Simulation summary

Task: estimate the DD-PBE0 on HSE06 geometries result for the Ru_i defect in monoclinic HfO2 [#14] (defect charge +2, spin quantum number 1, point symmetry close to -1 (Ci)) (remark: the ground state is unsure).
Answer: total spin population on the Hf atoms -0.01 electrons, total spin population on the O atoms 0.38 electrons and total spin population on the Ru atoms 1.63 electrons